SiH(CH₃)₃* dissociation into SiH(CH₃)₂* and CH₃* on Mo(110)
functional: r²SCAN+rVV10//rev-vdW-DF2
remark: the same calculation in rev-vdW-DF2 missed its lab check; it probably has a faster way to split
activation barrier from the adsorbed reactant: 0.61 eV
energy of the transition state relative to the gas-phase reactant: 0.07 eV

Si(100)-(2×1), with one NH2 and one H on each dimer, and every NH2 on the same side of the row, Si atom (in ClH2Si; bonded to 2 H and Cl, and to N of the surface) of reacted SiH2Cl2 (split into ClH4NSi (with NH2 from the slab, with no bond to the surface) and Cl (on Si)), coverage 0.85 per nm²
functional: r²SCAN+rVV10
remark: other products may be lower
bond length Si-H: 1.48 Å
bond length Si-Cl: 2.09 Å
bond length Si-N (to the surface): 1.69 Å
height above the adsorbate-free surface's top heavy atom: 2.6 Å

GaP [P6₃mc, No. 186], I3 (T2) fault on the (0001) plane
functional: LDA on r²SCAN geometries
step in an electron's potential energy across the fault (going towards the cation face): 0.014 eV

amorphous In-Ga-Zn oxide (In:Ga:Zn = 1:1:4), Zn atom (bonded to 4 O; 3.82 Å from the defect) at interstitial H (charge -1; as H on metal; nearest metals Zn at 1.7 Å, Zn at 1.8 Å, Zn at 2.2 Å, Zn at 2.7 Å and Zn at 2.9 Å)
functional: r²SCAN
remark: not checked against measurements; a learned potential made the glass; usually not the lowest form at this charge; without the cell's charged background, about 0.2 eV higher per unit of positive charge; with the core hole its sign may differ
initial-state Zn 1s binding-energy shift (relative to its element's mean in the defect-free film): 0.13 eV
initial-state Zn 1s binding-energy shift (relative to the same atom without the defect): 0.09 eV

TiB₂ [P6/mmm, No. 191], Oᵢ, in equilibrium with O₂ at 1 bar, compound phases excluded
functional: RPBE on rescaled r²SCAN geometries
remark: not checked against measurements
log10 of the solubility in O atoms per host atom (100 °C): -43.3
log10 of the solubility in O atoms per host atom (400 °C): -26.3
log10 of the solubility in O atoms per host atom (800 °C): -18.3

gas-phase dissociative ionization e⁻ + Ti(MeCp)Br3 → TiBr3 + MeCp⁺ + 2 e⁻
functional: B2GP-PLYP-D3(BJ)//ωB97X-D3(BJ)
remark: not checked against measurements; a ground state's spin is unsure
thermochemical threshold energy at 0 K: 11.59 eV

the reaction Al(acac)I* → Al(acac)* + I* on Al-terminated θ-CuAl2(001), acac: acetylacetonate
functional: rev-vdW-DF2
Al-I distance in the transition state (breaking bond): 3.83 Å
magnitude of the transition state's imaginary frequency (rigid slab): 4 cm-1
net Bader charge on the adsorbate in the transition state: -2.23 e
zero-point correction to the forward barrier: -0.03 eV

amorphous phase of In-Ga-Zn-O with 1:2:1 cation stoichiometry, O atom (of a hydroxyl; neighbours In at 2.21 Å (which has 6 O), In at 2.25 Å (5 O); H at 0.977 Å; 0.98 Å from the defect) at interstitial H (charge +1; as a hydroxyl; nearest metals Ga at 2.4 Å, In at 2.6 Å, In at 2.7 Å, In at 2.9 Å and In at 3.0 Å), broadening = 1 eV, energy calibrated to expt. ZnO peak
functional: r²SCAN with a full core hole
remark: not checked against measurements; a learned potential made the glass
peak cross-section of the O K-edge absorption (1st of 3 peaks): 1.04 Mb
peak cross-section of the O K-edge absorption (2nd of 3 peaks): 1.02 Mb
peak cross-section of the O K-edge absorption (3rd of 3 peaks): 1.05 Mb

the gas-phase reaction MoO2Br2 + Si(NH2)4 → MoO(NHSi(NH2)3)(OH)Br2, second reactant: a molecular model of an amino group; surface modeled: silicon nitride
functional: ωB97X-D3(BJ)
Hirshfeld charge on the Mo in the first reactant: 0.83 e
H-N distance (reacting bond in the second reactant): 1.01 Å
H-N Mayer bond order (reacting bond in the second reactant): 0.95

reaction Ru(C6H6)(chd)(g) + 31/2 O2(g) → Ru(s) + 12 CO2(g) + 7 H2O(g), chd: 1,3-cyclohexadiene
functional: rev-vdW-DF2
remark: this method missed its lab check, putting depositions too far uphill
electronic reaction energy: -65.15 eV
reaction free energy with each gas at 1 bar (200 °C): -66.23 eV
reaction free energy with each gas at 1 bar (300 °C): -66.54 eV
reaction free energy with each gas at 1 bar (400 °C): -66.86 eV

gaseous Cu(PF3)⁺, singlet, cation of: (trifluorophosphine)copper
functional: ωB97X-D3(BJ)
Hirshfeld charge on the Cu atom: 0.67 e
Hirshfeld charge on the trifluorophosphine ligand: 0.34 e

OH⁻-mediated Ge–Si bond scission in the SiGe model cluster Ge(SiH₃)₂(OH)-SiH₃ in water, 1 M etchant, +3 explicit H2O, direct reaction, no adduct formed
functional: ωB97M-V/C-PCM//B3LYP-D4
remark: this method missed its lab check; the change with temperature is unreliable; ωB97M-V's barriers for Ge and SiGe are far above those from measured etch rates
log10 of the Eyring rate per bond in s⁻¹ (80 °C, 1 mol/L of etchant): -1.1

the aqueous cleavage of the Si-N bond of Si(NH2)2(OH)-N(SiH3)2 (a cluster model of silicon nitride) by F⁻, 3 further explicit waters, etchant at 1 mol/L, associative path
functional: ωB97M-V/SMD//B3LYP-D4
remark: this method missed its lab check; ωB97M-V's Si-N barriers are far below those from measured etch rates
gas-phase electronic part of the Gibbs energy barrier at 25 °C: -72.1 kJ/mol
continuum solvation part of the Gibbs energy barrier at 25 °C: 82.6 kJ/mol
zero-point part of the Gibbs energy barrier at 25 °C: 13.5 kJ/mol
thermal enthalpy part of the Gibbs energy barrier at 25 °C: -5.9 kJ/mol
entropic (-TΔS) part of the Gibbs energy barrier at 25 °C: 68.7 kJ/mol

the product complex of the gas-phase ligand exchange TaCl5 + Al(N(CH3)2)3 → Ta(N(CH3)2)Cl4 + Al(N(CH3)2)2Cl, singlet
functional: ωB97X-D3(BJ)
entropy at 298 K and 1 bar relative to the separated reactants: -219.3 J/(mol K)
Ta-N distance (additional bond between the two reactants): 2.22 Å
Ta-N Mayer bond order (additional bond between the two reactants): 0.66
total Hirshfeld charge on the first reactant's atoms: -0.11 e

amorphous In-Ga-Zn oxide (In:Ga:Zn = 1:3:2), Ga atom (neighbours O at 1.87, 1.89 and 1.89 Å; nearest metal Ga at 2.72 Å; 1.98 Å from the defect) with the most spin in its sphere at an O vacancy holding one H (charge 0; as H on metal; the missing O was bonded to 3 Ga; nearest metals Ga at 1.7 Å, Ga at 2.0 Å, Ga at 2.1 Å, Ga at 3.4 Å and Ga at 3.6 Å)
functional: HSE06 on r²SCAN geometries
remark: not checked against measurements; a learned potential made the glass; this method's Ga and In couplings were 30 to 70% too small in two measured radicals; the isotropic part lacks core polarization; this form is never the stable one in HSE06
isotropic ⁶⁹Ga hyperfine coupling: 1767 MHz
principal ⁶⁹Ga hyperfine value (smallest in size): 1699 MHz
principal ⁶⁹Ga hyperfine value (middle in size): 1704 MHz
principal ⁶⁹Ga hyperfine value (largest in size): 1897 MHz

isolated system of one neutral boron atom and one neutral sulfur atom, energies in the center-of-mass system, classical scattering by the repulsive branch of the lowest state identified
functional: scalar-relativistic CCSD(T)
remark: not checked against measurements
momentum-transfer cross section (at 100 eV): 1.88 Å²
momentum-transfer cross section (at 300 eV): 0.908 Å²
momentum-transfer cross section (at 1000 eV): 0.364 Å²
momentum-transfer cross section (at 3000 eV): 0.130 Å²

amorphous InGaZnO4 of low density (4.75 g/cm³), H atom (neighbours Ga at 1.62 Å (which has 3 O), Zn at 1.92 Å (4 O); nearest O at 2.48 and 2.65 Å) at an O vacancy holding two H (charge +2; as one H on metal and a hydroxyl; the missing O was bonded to 2 In, 1 Ga and 1 Zn; nearest metals Zn at 2.0 Å, Ga at 2.1 Å, In at 2.6 Å, In at 2.7 Å and Ga at 3.3 Å)
functional: r²SCAN
remark: such values missed their lab check, which had only other elements; a learned potential made the glass
quadrupole coupling C_Q of ²H: 0.071 MHz
field-gradient asymmetry η: 0.18

amorphous phase of In-Ga-Zn-O with 2:3:1 cation stoichiometry, Ga atom (neighbours O at 1.89, 1.90, 1.90 and 2.00 Å; H at 1.69 Å; nearest metal Ga at 2.87 Å; 1.69 Å from the defect) at an O vacancy holding one H (charge -1; as H on metal; the missing O was bonded to 1 In and 2 Ga; nearest metals Ga at 2.0 Å, In at 2.1 Å, Ga at 2.2 Å, Ga at 2.6 Å and Ga at 3.4 Å)
functional: r²SCAN ΔSCF
remark: not checked against measurements; a learned potential made the glass; it may ionize in a larger cell; metals trap two of the electrons, and in HSE06 such forms are almost never as stable as charge +1; without the cell's charged background, about 0.2 eV higher per unit of positive charge
core-level Ga 2p binding-energy shift (relative to its element's mean in the defect-free film): -0.19 eV

polar dissociation of an isolated GaF(OH)₂ molecule to Ga(OH)₂⁺ and F⁻ by electron impact
functional: r²SCAN-D4//ωB97X-D3(BJ)
remark: not checked against measurements
thermochemical threshold energy at 0 K: 9.86 eV

the gas-phase dissociation CH2FCH2 → CH2FCH + H, parent molecule: 2-fluoroethyl radical
functional: r²SCAN-D4//ωB97X-D3(BJ)
remark: not checked against measurements; a ground state's spin is unsure
bond dissociation energy at 0 K: 4.51 eV

gas-phase dissociation GaH2Et⁻ → GaHEt + H⁻
functional: ωB97M-V//ωB97X-D3(BJ)
remark: not checked against measurements
dissociation energy at 0 K: 2.74 eV

monoclinic HfO₂, Cr(Hf), spin-1 center in the 0 charge state, symmetry close to C1
functional: HSE
net spin on all the Cr atoms: 2.07 electrons
net spin on all the Hf atoms: 0.02 electrons
net spin on all the O atoms: -0.09 electrons

gas-phase reaction CoCl2 + H2 → CoHCl + HCl
functional: r²SCAN-D4//PBE0-D3(BJ)
remark: not checked against measurements
reaction enthalpy at 298 K: 162.2 kJ/mol

CH3NH2 adsorbed on Si-terminated ZrSi2(021) (axes c < a < b)
functional: rev-vdW-DF2
zero-point energy change on adsorption: 0.08 eV
net Bader charge on the adsorbate: 0.00 e
work function change on adsorption (one adsorbate per 0.92 nm²): -0.87 eV
highest harmonic wavenumber of the adsorbate: 3385 cm-1